Computed values

Neutral Va_Se in rubidium scandium bismuth selenide Rb2Sc2Bi2Se (I4/mmm, No. 139) (35-atom cell) was studied in HISS, where its density of states within about 0.4 eV of the Fermi level equals 0.174 states/eV per atom.
Within HSE06, the platinum bismuth sulfide PtBiS (P2_13, No. 198) is found to have a density of states within about 0.4 eV of the Fermi level of 0.360 states/eV per atom.